First-principles data

| Crystal | Symmetry | Method | Net moment [μB per atom] |
|---|---|---|---|
| orthorhombic TaCaNaSeS₃ | Pnma, no. 62 | r2SCAN+rVV10 | 0.00 |